Simulation summary

MACE-MPA-0 (machine-learned potential) gives NbTa2Si6 (C222) a mean atomic volume of 15 Å³ per atom.
PET-OMat-S (machine-learned potential) predicts that ordered TiTa0.5Nb0.5Ru2 (P4/mmm, No. 123) has a mean atomic volume of 15 Å³ per atom.